Computed values

Formula	Symmetry	Theory	ΔE_f [eV/atom]
CsRbAuP	P21/m	r2SCAN+D3(BJ)-ATM	-0.58